DFT results

At the HSE06-D3(BJ)//r2SCAN+rVV10 with a ωB97M-V cluster correction level, the etch step H2O2(g) → H2O (near the surface, with no covalent bond to it) + O (on its neighbour Si and the site's own Si), with the surface's Si-Si (the named bond) parted (the first reaction of H2O2 near the Si-Si back bond of (*Si)2SiF2; once the site has reacted with 1 HF) on (2×1)-reconstructed Si(100) carrying one H on every dimer atom (1.18 nm² slab cell) (remark: not checked against measurements) shows an initial-state adsorption energy E_ads (negative values indicate binding) of -0.30 eV and an E(product) − E(separated reactants) of -5.73 eV.
At the rev-vdW-DF2//r2SCAN+rVV10 level, the etch step (*O)3Si(OH) + HBr(g) → (*O)3SiBr + H2O(g) (HBr replacing OH) on hydroxylated (101) surface of α-cristobalite SiO₂ with 4.9 single silanol groups nm⁻² (1.63 nm² slab cell) (remark: not checked against measurements) shows an initial-state adsorption energy E_ads (negative values indicate binding) of -0.36 eV, an overall reaction energy, separated reactants to separated products of 0.37 eV, a ΔE_rxn (separated reactants → separated products, most favourable site found) of 0.24 eV, a reaction energy from the separated reactants to the adsorbed products, before desorption of -0.19 eV and a desorption energy of the product molecule of 0.55 eV.